formula & case & functional & remark & shortest edge length of the pseudo-cubic unit cell [Å] & middle pseudocubic lattice parameter [Å] & longest pseudocubic lattice parameter [Å] \\
\hline
antipolar Pbca phase of HfO2 with Al substituted on 18.8% of the cation sites and 4.69% of the O sites vacant for charge compensation & cell and ions relaxed to zero stress, single Hf26Al6O61 SQS cell & DFT-LDA & not checked against measurements & 4.956 & 4.959 & 5.088 \\
antipolar orthorhombic (Pbca) Hf0.5Zr0.5O2 with Al on 12.5% of the cation sites and Nb on 12.5% of the cation sites & stress-free, one quasi-random Hf12Zr12Al4Nb4O64 cell & DFT-LDA & not checked against measurements & 4.901 & 4.969 & 5.133 \\